Simulation summary

Sc₅AlN₆ (space group P3̄m1, trigonal), neutral O interstitial (Oᵢ), 48-atom supercell, referenced to the pure elements by MACE-MPA-0 (machine-learned potential) → E_f 0.84 eV
Ca₂Mg₅As₃N₂ (space group I4/mmm, tetragonal) by r2SCAN+rVV10 → density of states within about 0.4 eV of the Fermi energy 0.474 states/eV per atom